crystal & symmetry & method & result \\
\hline
GaCrF₅ & #15 & r2SCAN+U & effective electron mass at 19° to the c direction 1.4 m_0; electron effective mass along [010] 1.5 m_0; electron effective mass at 19° from the normal to the bc plane 1.6 m_0 \\
V11Ga & Immm & r2SCAN & 3d orbital population per V atom (occupied states) 4.0; vanadium 3d band centre (filled states only, Fermi level at zero) -1.56 eV; 4s orbital population per Ga atom (occupied states) 1.2; gallium 4s band centre (filled states only, Fermi level at zero) -7.22 eV; 4p orbital population per Ga atom (occupied states) 2.8; gallium 4p band centre (filled states only, Fermi level at zero) -2.89 eV \\
Nb₂OF₈ & #13 & HSE06 & calculated minimum vertical gap between the valence and conduction bands 6.39 eV; calculated SOC-corrected band gap 6.38 eV \\
C₂₆H₃₄N₄ & #2 & r2SCAN+rVV10 & 2p orbital population per C atom (occupied states) 2.8; C 2p-band center vs. VBM (occupied states) -5.58 eV; 1s orbital population per H atom (occupied states) 0.7; H 1s-band center vs. VBM (occupied states) -5.91 eV; 2p orbital population per N atom (occupied states) 3.4; N 2p-band center vs. VBM (occupied states) -4.11 eV \\
Ra₂LaAg₅S₆ & #12 & r2SCAN+rVV10 & mean atomic volume 24.1 Å³ per atom \\
C9H8ClN9O6 & P-1 & r2SCAN+rVV10 & hole mass mh at 9 degrees from [110] 6.5 m_0; effective mass of holes at 6° to the c-axis 15 m_0; hole mass mh at 10 degrees from [11̄0] 48 m_0 \\
C₁₆H₁₅BrN₂O & #2 & HSE06 & calculated minimum vertical gap between the valence and conduction bands 3.66 eV; calculated SOC-corrected band gap 3.62 eV \\
SrY₂Se₃ & #164 & r2SCAN+rVV10 & mean net atomic charge of Sr from Bader analysis 1.43 e; mean net atomic charge of Y from Bader analysis 1.70 e; mean net atomic charge of Se from Bader analysis -1.61 e \\
La₇Ru₂Au₂ & #44 & r2SCAN & average volume of lanthanum atoms by Bader partitioning 26.9 Å³; average volume of ruthenium atoms by Bader partitioning 32.2 Å³; average volume of gold atoms by Bader partitioning 35.0 Å³ \\
CsPb(BF4)Cl2 & P-4m2 & r2SCAN & me* 1.10 m_0 \\
BaTiGeO₅ & #15 & r2SCAN & shortest Ge–O distance 1.76 Å; shortest Ti–O distance 1.88 Å; shortest Ba–O distance 2.62 Å \\
Ti3Sn2O10 & Cmm2 & r2SCAN & calculated electronic band gap 2.20 eV \\
Cs₂CdP₂O₇ & #62 & r2SCAN & Cd-site Vzz 6.31 ×10²¹ V/m²; EFG asymmetry parameter η at the Cd site 0.14 \\
V₅W₄Mo & #123 & r2SCAN & mean atomic volume 14.4 Å³ per atom \\
Rb2PtS2 & Immm & r2SCAN+rVV10 & valence-band separation Ev1 − Ev2 1.01 eV \\
Cu₂AuAsSe₄ & #121 & r2SCAN & calculated SOC-corrected band gap 0.00 eV \\
C₁₅H₁₄FNO₂ & #5 & r2SCAN+rVV10 & formation enthalpy -0.18 eV per atom \\
Au₅Sb & #12 & r2SCAN & unscreened Drude plasma frequency ħω_p 6.61 eV; smallest principal value of unscreened ħω_p 6.30 eV; LSPR quality factor −ε′/ε″ (λ = 633 nm) 0.70; absorptance averaged over the solar spectrum in the opaque limit 28 %; luminous transmittance of a 10 nm thick film 22 %; spectral width of the hyperbolic regime 0.00 eV \\
C₁₄H₁₁CrNO₂ & #2 & HSE06 & calculated electronic band gap 2.77 eV \\
Fe₂(PO₄)Cl & #15 & r2SCAN+U shifted to the HSE06 gap & RI at 589 nm (along b) 1.79; n(589 nm) at 9° from c 1.80; refractive index at 589 nm nearly parallel to a* 1.85 \\
Ba₂ScO₃Cl & #129 & r2SCAN & calculated electronic band gap 3.95 eV \\
C13H14Cl2N2O2RuS & P-1 & r2SCAN+rVV10 & formation enthalpy -0.17 eV per atom \\
RbNa₂TiF₆ & #58 & r2SCAN+U & net magnetic moment μ 0.10 μ_B/atom \\
RbFe(CO3)2 & R-3 & HSE06 & calculated minimum vertical gap between the valence and conduction bands 3.63 eV \\